Simulation summary

Compound, System, Method, Remark, Transition-state energy (relative to the separated reactants) [eV], Activation barrier (from the adsorbed state) [eV]
amorphous HfO₂ with 6.7 OH per 100 Å² of surface, "reaction [C2H5O]* + Hf(MeCp)2Me(OMe) → Me* + [C2H5O]Hf(MeCp)2(OMe) (Hf(MeCp)2Me(OMe) = methoxo(methyl)bis(methylcyclopentadienyl)hafnium) at a full inhibitor layer of ethanol (bound by EtOH + OH* → C2H5O* + H2O; 5.9 per nm²), 1.19 nm² supercell", rev-vdW-DF2//r²SCAN+rVV10, not checked against measurements; a higher saddle may lie on the way; one patch of a glass that a learned potential made, 2.84, 3.56